DFT results

Task: estimate the HSE06 result for H interstitial in the interfacial region of amorphous Al2O3 on the (-201) surface of β-Ga2O3 (distance to interface 1 = 4.7 Å, in a-Al2O3, CN(O) = 1 at q = +1, CN(Al) = 2 at q = -1) (remark: one site in one model; one charge is only metastable; its depth differs with its charge; this method missed its lab check; includes rebonding).
Answer: vertical level above valence band of β-Ga2O3 (charge 0 to +1) 0.83 eV, relaxation energy after the vertical transition from charge 0 to +1 5.94 eV and total mass-weighted displacement, +1/0 4.0 amu^½ Å

Task: estimate the HSE06 result for V_O near the a-SiO2/β-Ga2O3(-201) interface (β-Ga2O3 side of interface 1, 2.9 Å deep, site bound to 4 Ga atoms) (remark: one site in one model; a metastable level; not converged with the cell's size; this method missed its lab check; includes rebonding).
Answer: vertical level above valence band of β-Ga2O3 (charge -1 to -2) 4.74 eV, relaxation energy after the vertical transition from charge -1 to -2 1.54 eV, vertical level above valence band of β-Ga2O3 (charge -2 to -1) 1.84 eV, relaxation energy after the vertical transition from charge -2 to -1 1.36 eV and total mass-weighted displacement, -1/-2 12.1 amu^½ Å